First-principles data

With LDA, we obtain for C6H8O5 [P2/c] (at 1 GPa) a computed direct band gap of 3.238 eV.